First-principles data

Crystal & Symmetry & System & Functional & Remark & Result \\
\hline
full-Heusler MnCo$_{2}$Sn & - & +3% uniaxial strain along [110], other dimensions held & HSE06 & doubtful & E(ε) − E(0) 7.972 meV per atom; uniaxial stress (tension positive) 4.839 GPa \\
LaCu$_{2}$Ga$_{3}$ & P6/mmm & -1.6% biaxial strain in the (10-10) plane & r2SCAN & doubtful & E(ε) − E(0) 5.046 meV per atom \\